DFT results

- rock-salt NaF: GGA-PBEsol directional harmonic mean hole mass ⟨1/m_h*⟩⁻¹ 2.341 m0
- tetragonal CsInSe2 (I4/mcm, no. 140): GGA-PBEsol directional harmonic mean hole mass ⟨1/m_h*⟩⁻¹ 0.547 m0, isotropic shear modulus μ (Hill approximation) 11.38 GPa, aggregate Young's modulus Y (VRH) 28.89 GPa, C11 35.81 GPa, C12 9.63 GPa